First-principles data

formula & case & method & remark & activation barrier (from the adsorbed state) [eV] & transition-state energy (relative to the separated reactants) [eV] \\
\hline
amorphous SiO2 with a methylated surface, used as a model of SiOCH, having 2.8 Si-CH3 and 1.4 OH per square nanometer & reaction C4H10O3P* + H2O → BuPO3H2 + OH* at a full inhibitor layer of butylphosphonic acid (bound by BuPO3H2 + OH* → PC4H10O3* + H2O; 0.7 per nm²), 1.45 nm² cell & rev-vdW-DF2//r2SCAN+rVV10 & r2SCAN+rVV10 missed its lab check on layers' densities and losses; one patch of a glass that a learned potential made; the products lie above the transition state; the saddle covers only an earlier part of the step; the slab may have a lower form & 0.63 & 0.09 \\